Simulation summary

* hexagonal Zr6GeBi2 [P-62m, No. 189], (10-10) slab, 6.6 Å slab: DFT-PBEsol work function Φ 3.75 eV